rhombohedral Ba1 Nb1 O7 Re1 [R-3] was studied in r²SCAN, where its calculated electronic band gap equals 4.04 eV.
Within HSE, rhombohedral Al1 Cr1 O6 V2 [R3] is found to have a ΔEf of -2.75 eV/atom.
Within r2SCAN+rVV10, Li8Cd4InSn2SbTe16 [Pm] is found to have a cell volume per atom of 33.2 Å³ per atom.
Within r²SCAN, the (010) surface of B33 TiNi [Cmcm] (no spin) is found to have a workfunction of 4.00 eV.
trigonal C16 Ga5 Sn1 Ta22 Tl1 [P3m1] was studied in r²SCAN, where its cell volume per atom equals 13.2 Å³ per atom.
monoclinic As3 Cs20 F8 Ir1 S16 [Cm] was studied in r²SCAN, where its cell volume per atom equals 36.5 Å³ per atom.
LaRu2ZnP [P4/nmm] was studied in r²SCAN, where its D_calc equals 8.39 g/cm^3, its ΔE vs. competing phases equals 18 meV/atom, its cohesive energy per atom equals 5.03 eV/atom and its DOS at EF equals 0.30 per eV per atom.
Within r²SCAN, hexagonal B1 Ca3 O3 Sb1 [P63/mmc] is found to have a D_calc of 3.43 g/cm^3, a ΔE vs. competing phases of -42 meV/atom and a cohesive energy per atom of 5.54 eV/atom.
triclinic S22 Sn12 V5 [P-1] was studied in r2SCAN+rVV10, where its shear modulus μ equals 17 GPa and its Young's modulus (Y) equals 44 GPa.
a (01-13)-oriented trigonal Mg1 Ru1 S2 surface [P-3m1] was studied in r²SCAN, where its γ_surf equals 1.07 J/m^2.
orthorhombic Ge1 Se2 [Fdd2] was studied in an optimally tuned hybrid (PBE-based, with a spin-orbit correction), where its calculated difference between the minimum direct gap and the fundamental gap with the optimally tuned hybrid functional equals 0.03 eV.
triclinic Pd20 Rh4 Te15 [P1] (ISPIN = 1) was studied in r²SCAN, where its ΔEf equals -0.31 eV/atom.
Within r²SCAN, the (100) surface of Rb3BiS3 [P213] is found to have a VBM depth below vacuum of 4.12 eV.
Within HSEsol, Cs12Ag5Bi6InBr36 [C2/m] is found to have a D_calc of 4.94 g/cm^3 and a ΔE vs. competing phases of 16 meV/atom.
Vac(O)^{0} in cubic Cu3 Na1 O12 Ta2 Ti2 [Pn-3] was studied in r²SCAN, where its M_tot(with vacancy) − M_tot(pristine) equals -2 μB.
The (331) surface of Ta3Cr3C [Fd-3m] (no spin) was studied in r²SCAN, where its γ_surf equals 3.39 J/m^2.